When the Au_In defect in bixbyite In2O3 (charge +1, spin 1/2, on the In site with 6 O at a mean 2.18 Å, about Ci symmetry, nucleus: In with 6 O at 2.12 to 2.27 Å, 3.38 Å from the atom with the most spin, mean of 2 alike) is calculated with r2SCAN on HSE06 geometries (remark: this charge is never the stable one; the isotropic part lacks core polarization), the A_iso(¹¹⁵In) is -47.2 MHz and the anisotropic ¹¹⁵In hyperfine interaction constant b (A∥ = a + 2b) is 1.21 MHz.
When the Zn_Ga–W_In pair in InGaZnO4 (space group P2/m) (Ga and Zn ordered in rows, charge 0, spin 1, on the In site with 6 O at a mean 2.19 Å, about Cs symmetry, nucleus: In with 6 O at 2.14 to 2.21 Å, 3.32 Å from the atom with the most spin, mean of 2 alike) is calculated with r2SCAN on HSE06 geometries (remark: sensitive to the k-mesh; the isotropic part lacks core polarization), the A_iso(¹¹⁵In) is 353 MHz and the anisotropic ¹¹⁵In hyperfine interaction constant b (A∥ = a + 2b) is 2.88 MHz.
When the V_P–C_P pair in zinc-blende InP (charge +1, spin 1/2, about Cs symmetry, nucleus: In with 4 P at 2.55 to 2.58 Å, 4.1 Å from the atom with the most spin) is calculated with r2SCAN on HSE06 geometries (remark: this charge is never the stable one; the isotropic part lacks core polarization; in a test radical the isotropic part was over 25% off the all-electron value), the A_iso(¹¹⁵In) is 39.6 MHz and the anisotropic ¹¹⁵In hyperfine interaction constant b (A∥ = a + 2b) is 4.16 MHz.